DFT results

| compound | space group | case | method | theoretical widest gap near the Fermi level [eV] | theoretical gap between filled and empty levels [eV] | expt. |
|---|---|---|---|---|---|---|
| HfSnGe2O8 | C2/m, monoclinic | - | HSE06 | 3.764 | 3.764 | - |
| zircon-type ZrSiO4 | - | Bi on the Si site, 1 in every 8 substituted | r2SCAN+D3(BJ)-ATM | 2.617 | 0.736 | undoped ZrSiO4 (body-centred tetragonal, I41/amd): band gap 6.5 eV (approximate experimental value) |